Calculated properties

## SnPtS2Se2 (space group Pm)
GLLB-SC results
remark: doubtful
electron band mass: 0.73 m₀

## tetradymite-type Sb$_{2}$SeTe$_{2}$ (space group R$\bar{3}$m), neutral missing Sb atom, +2% biaxial (0001) strain, 35-atom supercell, elemental reference states
DFT-LDA results
remark: doubtful: it includes the strain energy of another functional's geometry
formation energy: 2.13 eV